- La2Pd6Zn (space group P-3m1, trigonal), (10-10) slab, 9.9 Å film: DFT-PBEsol (remark: doubtful) vacuum work function 3.4 eV
- Ru2Ir3Zn (space group P4/mmm, tetragonal), (110) slab, 11.5 Å film: hybrid DFT (HSE06) vacuum work function 5.2 eV